DFT results

## otherwise H-covered Si(001)-2×1 with rebonded SB steps, reaction SiH2Cl2(g) → SiH2Cl* + Cl* (dissociative adsorption) at the two atoms of the upper terrace's last dimer (bare Si and bare Si), 4.73 nm² cell
transition-state theory on HSE06-D3(BJ)//r2SCAN+rVV10 with a ωB97M-V cluster correction results
remark: r2SCAN+rVV10 missed its lab check on barriers
log10 of the rate constant of crossing the barrier in s⁻¹ (from the adsorbed state, 800 °C): 11.2
log10 of the rate constant of crossing the barrier in s⁻¹ (from the adsorbed state, 1000 °C): 11.3

## clean Ru(0001), C atom (in C6H6N; bonded to H and 2 C, and to Ru of the surface; C-C 1.43 to 1.44 Å, C-surface Ru 2.49 Å; one of 2 alike) of the adsorbed product of the step aniline → NHPh* + H* (aniline dissociates at a bond to H), coverage 0.99 per nm²
PBEsol ΔSCF on r2SCAN+rVV10 geometries results
remark: its lab check passed, but had no case like this; the product may have lower forms
core-level C 1s binding energy (from the Fermi level, calibrated to one measured line): 284.61 eV

## a-Si₃N₄ with an areal density of 4.3 per nm² for NH₂ and 4.3 per nm² for NH, Mo(CO)6 adsorbed on a full inhibitor layer of acetylacetone (enol) (bound by Hacac + NH2* → C5H7O2* + NH3; 3.4 per nm²), less one molecule per cell,, 1.16 nm² cell
r2SCAN+rVV10 results
remark: one patch of a glass that a learned potential made; the slab has a lower form
shortest distance from the molecule's O to the surface's H: 2.28 Å
height of the precursor's Mo above the undisturbed layer's top heavy atom: 0.7 Å
net Bader charge of the adsorbed molecule: -0.04 e

## dehydrated amorphous SiO₂ with strained, exposed Si sites and 1.4 free OH/nm², N atom (in C4H13N2Si; bonded to 2 C and Si; one of 2 alike) of reacted SiH(NMe2)3 (split into C4H13N2Si (on O) and C2H6N (on Si)), coverage 0.69 per nm²
r2SCAN ΔSCF on r2SCAN+rVV10 geometries results
remark: its lab check passed, but had no case like this; one small patch, and a learned potential made the glass; the surface is metastable, as it has a lower form; other products may be lower
core-level N 1s binding energy (from the vacuum level of the adsorbate-free surface, calibrated to one measured line): 404.14 eV

## monoclinic hafnium(IV) oxide, pair made of the oxygen vacancy and carbon at the oxygen position, charge -1, spin 1/2, on the O site with 4 Hf at a mean 2.20 Å and the O site with 3 Hf at a mean 2.08 Å, about C1 symmetry, nucleus: O with 3 Hf at 2.05 to 2.14 Å, 3.61 Å from the atom with the most spin
PBEsol on HSE06 geometries results
isotropic ¹⁷O hyperfine coupling a: -9.98 MHz
axial ¹⁷O hyperfine coupling b (A∥ = a + 2b): -2.36 MHz
quadrupole coupling eQVzz/h of ¹⁷O: 0.77 MHz
net spin on the atom (in its Voronoi cell): 0.039 electrons

## additional Ga atom in phosphosilicate glass (PSG) containing one P atom for every eight Si atoms, charge +2, Fermi level at mid-gap, mean over cells' lowest sites
PBEsol on r2SCAN geometries results
remark: not checked against measurements; the glass is a bond-switching model
solution energy (against bulk Ga): 3.15 eV
solution energy (against a free Ga atom): 0.09 eV

## InGaZnO₄ with an amorphous structure, O atom (bonded to 1 In, 1 Ga and 1 Zn; 3.87 Å from the defect) at an O vacancy (charge 0; the missing O was bonded to 2 In, 1 Ga and 1 Zn; nearest metals In at 1.8 Å, Zn at 1.9 Å, Ga at 2.2 Å, In at 2.7 Å and Zn at 3.2 Å)
r²SCAN results
remark: such values missed their lab check; a learned potential made the glass
quadrupole coupling C_Q of ¹⁷O: 5.48 MHz
field-gradient asymmetry η: 0.64

## Rh(211) surface under thermal ALD of Rh with Rh(CH₂CHCH₂)(CO)₂, O₃ and H₂ supplied in turn, doses: 10 Pa for 2 s then 100 Pa for 10 s then 100 Pa for 10 s, with 5 s purges
a mean-field microkinetic model on rev-vdW-DF2 (worse than guessing on published processes) results
remark: this model missed its lab check; every site acts as a step edge in the model; the precursor already loosens a ligand as it lands; the model has no sink for the precursor's carbon, so any that stays limits growth; self-limited growth
net Rh growth per cycle (100 °C): 1.1 atoms/nm²
net Rh growth per cycle (200 °C): 5.1 atoms/nm²
net Rh growth per cycle (300 °C): 15 atoms/nm²
net Rh growth per cycle (400 °C): 8.1 atoms/nm²

## interstitial B at the metastable form of the coincidence interface of Al-terminated θ-CuAl2(001) with Ta-terminated WC-type TaN(0001), one solute atom per 1.08 nm², matched at 3:15 surface cells, rotated by 15°, TaN strained by 0.1% and -3.7%
r²SCAN results
remark: this method missed its lab check; an idealized interface, with no sites tried inside the TaN; the clean interface may be only metastable; the fracture surfaces are metastable; the host has moments that may be an artifact; the conductor would break within itself first
Rice-Wang change in the work of separation per solute atom (negative if embrittling) (solute on the TaN fracture surface): 0.42 eV
change in the work of separation per area (solute on the TaN fracture surface): 0.06 J/m²

## thermal ALD of TiAl on Al-terminated γ-TiAl(110) from TiBr4, then Al(CH3CH(CH2)CH3)3, doses: 10 Pa for 2 s then 100 Pa for 10 s, with 5 s purges
a mean-field microkinetic model on r2SCAN+rVV10//rev-vdW-DF2 (worse than guessing on published processes) results
remark: this model missed its lab check; saturation is unsure, as dense layers rebuild the surface; the slab's lower magnetic state isn't used; growth, off the film's composition; the amount may depend on the film's assumed reach; the co-reactant alone keeps depositing its own metal
net Al growth per cycle (300 °C): 3.9 atoms/nm²
net Ti growth per cycle (300 °C): 0.30 atoms/nm²

## gaseous Mo(Me-amd), name: (N,N'-dimethylacetamidinato)molybdenum
CCSD(T)//ωB97X-D3(BJ) results
remark: not checked against measurements
vertical ionization energy: 5.75 eV
adiabatic ionization energy: 5.27 eV
vertical electron affinity: 0.31 eV

## hydroxylated α-Al2O3(0001), with 15.3 bridging OH per nm², reaction O-H* + B2H6 → O-B2H5* + H2 (first ligand exchange), 1.37 nm² cell
rev-vdW-DF2//r2SCAN+rVV10 results
remark: r2SCAN+rVV10 missed its lab check on barriers; a lower path may exist; other bonds change too
activation barrier (from an intermediate): 1.97 eV
transition-state energy (relative to the separated reactants): 1.30 eV
reverse barrier (from the adsorbed products): 0.55 eV
overall barrier (largest rise from any state to a later one, desorption included): 1.97 eV

## Sc-doped m-Hf₀.₅Zr₀.₅O₂ (P21/c), 6.25 cat% Sc, with 1.56% compensating O vacancies, clamped to the polar phase's (001) plane at -3% biaxial strain, in its own lowest orientation, one quasi-random Hf15Zr15Sc2O63 cell
r²SCAN results
remark: not checked against measurements
mean static permittivity (at fixed strain): 17.4
static permittivity normal to the film (at fixed strain, with its long axis along the film's normal and its twofold axis in the film's plane): 15.4
mean optical permittivity: 4.70
lowest principal static permittivity (at fixed strain): 15.0
middle principal static permittivity (at fixed strain): 18.3
highest principal static permittivity (at fixed strain): 19.0

## 3C-carborundum (#216), tungsten at the silicon position, charge +2, no free-carrier scattering
HSE06 (partly with r2SCAN force constants) + T-matrix and Boltzmann transport results
remark: the same calculation in r2SCAN missed its lab check on dopants that give free carriers; the defect's scattering is probably a little low; from a small supercell, whose images affect the defect strongly
threshold defect concentration (lowering the lattice thermal conductivity at 300 K by 10%): 1e+18 cm⁻³
threshold defect concentration (lowering the lattice thermal conductivity at 300 K by 50%): 2.9e+19 cm⁻³

## Al in place of one Ti atom 0.2 Å below the TiN(100) surface
BEEF-vdW on rescaled rev-vdW-DF2 geometries results
remark: the same calculation in rev-vdW-DF2 missed its lab check on pure metals
substitution energy (Al taken from solid Al, Ti returned to solid Ti): 1.61 eV
segregation energy (from the like site 4.2 Å deep, negative if this site is favored): 0.08 eV

## N$_2$H$_4$(a) → 2 NH$_2$(a) over Mo(321)
rev-vdW-DF2 results
remark: this method missed its lab check
activation barrier from the adsorbed reactant: 0.15 eV
energy of the transition state relative to the gas-phase reactant: -1.72 eV

## Al-terminated RuAl(100) with one Al atom in the surface plane replaced by Pt
RPBE on rescaled rev-vdW-DF2 geometries results
remark: the same calculation in rev-vdW-DF2 missed its lab check on pure metals
substitution energy (Pt taken from solid Pt, Al returned to solid Al): 1.05 eV
segregation energy (from the like site 5.8 Å deep, negative if this site is favored): -0.73 eV

## oxygen-deficient Al-doped rutile TiO₂ (2 Ti-site Al and 1 O vacancy in 8 f.u.), lowest arrangement found, stress-free, space group Cm, the ideal rutile cell's axes a ≤ b
DFT-LDA results
remark: not checked against measurements; a lower form of the rutile cell exists
lattice constant a: 4.504 Å
lattice constant b: 4.504 Å
lattice constant c: 2.927 Å
volume per formula unit: 29.68 Å³
largest deviation of a cell angle from 90°: 1.7 degrees

## dangling bond of C3≡Si• type near the Al₂O₃/4H-SiC(0001) interface, 0.8 Å into the 4H-SiC from interface 1, the Si face, (0001), of 4H-SiC against Al2O3, total charge +1, reaction: Si-H → bare Si + H in a nearby bond
HSE results
remark: one path at one site in one model; the end is hardly a minimum; this method missed its lab check
energy of the final state relative to the neutral passivated site alone and a hole at the valence edge of 4H-SiC: 2.29 eV

## ionizing collision of an electron with a free SiI molecule yielding Si + I⁺ + 2e
r2SCAN-D4//ωB97X-D3(BJ) results
remark: not checked against measurements
thermochemical threshold energy at 0 K: 13.51 eV

## clean W(110), reaction EtSH → C2H5S* + H* (by C-H scission; EtSH = ethanethiol), 1.13 nm² cell
r2SCAN+rVV10 results
C-H distance at the transition state (a bond that the reaction breaks): 1.49 Å
lower bound on the transition state's imaginary frequency: 1111 cm-1

## junction of two (111)-oriented face-centered cubic copper crystals separated by 4 atomic planes of (110)-oriented body-centered cubic tantalum, listed from the bottom up, matched at 14:10:14 surface cells, strained by up to 2.1%, each crystal's close-packed rows turned from the last one's by 9° then 9°, the two leads twinned
LAK + Landauer transport results
remark: the same calculation in r2SCAN missed its lab check on sharp joins of pure metals; an idealized interface
specific resistance: 1.63 fΩ m²
mean electron reflection probability: 64.5 %
Landauer conductance per area: 0.3962 ×10¹⁵ S/m²

## the aqueous reaction H2O + Ge(GeH3)4 → GeH4 + Ge(OH)(GeH3)3, undissociated molecules at 1 mol/L in pure water, no explicit solvent
ωB97M-V/C-PCM//B3LYP-D4 results
remark: checked against only a few measurements
Gibbs energy of reaction at 25 °C: 23.1 kJ/mol

## 3-atom Cu cluster on bare bixbyite In2O3(111), lowest form found, unreacted with the surface
r2SCAN+rVV10 results
remark: this method missed its lab check
binding energy per atom against isolated adatoms (positive if bound): 0.11 eV
energy per atom relative to the bulk metal: 1.17 eV
binding energy per atom against free atoms (positive if bound): 2.96 eV

## Ir/O/Ir sandwich with fcc (001) leads and an O coverage of 15.2 atoms/nm², listed from the bottom up, close-packed rows parallel
GGA-PBEsol results
remark: the same calculation in r2SCAN missed its lab check; an idealized interface; the parted faces rebuild; a lower structure may exist
work of separation (at the weakest cut): 1.61 J/m²

## orthorhombic HfAl (#63), antisite disorder, long-range order parameter 0.00, where 1 is ordered and 0 random, atoms at rest, averaged over directions
r2SCAN + Kubo-Greenwood on PBEsol geometries results
remark: not checked against measurements; the lattice partly rebuilt itself on relaxing; a cell changed shape, which a film might not allow
residual resistivity: 187 μΩ cm

## tetragonal ZrO₂ (P42/nmc), clamped to the polar phase's (101) plane at 0% biaxial strain, in its own lowest orientation
r2SCAN+rVV10 results
remark: not checked against measurements
mean optical permittivity: 5.10

## aqueous cleavage of the Si-Si bond of Si(OH)-Si across the dimer of a nine-atom cage cut from Si(100) and capped with H (a cluster model of silicon) by HF, 3 further explicit waters, etchant at 1 mol/L, associative path
PBE0-D3(BJ)/SMD//B3LYP-D4 results
remark: this method missed its lab check
Gibbs energy barrier at 25 °C (largest rise from the reactants or any minimum reached first): 62.8 kJ/mol
log10 of the Eyring rate per bond in s⁻¹ (25 °C, 1 mol/L of etchant): 1.8